formula, symmetry, theory, G [GPa], modulus of elasticity [GPa]
BaIr2In3, No. 191, r2SCAN+rVV10, 30, 81